Calculations on Ti₂MoGeSi₅ [No. 5] with PET-MAD-S 1.6 (machine-learned potential) yield a bulk modulus of 152 GPa. Calculations on PdTe2 [P-3m1] with WC yield a density of states within about 0.4 eV of the Fermi level of 0.481 states/eV per atom. Calculations on MoPt2-type WPt₂ (under 12 GPa) with AM05 yield a density of states within about 0.2 eV of the Fermi level of 0.521 states/eV per atom and a mean Fermi velocity of 5.993 10⁵ m/s. With r2SCAN, we obtain for ZnTl₂Se₄ (zinc thallium selenide) [No. 111] a lowest optical phonon at the zone centre (negative if imaginary) of 35.90 cm⁻¹, a mean lattice thermal conductivity at 300 K of 2.958 W/(m K), a lattice thermal conductivity across the c axis at 300 K of 3.041 W/(m K), a lattice thermal conductivity along the c axis at 300 K of 2.793 W/(m K) and a mean lattice thermal conductivity at 300 K with a single isotope of each element of 2.989 W/(m K).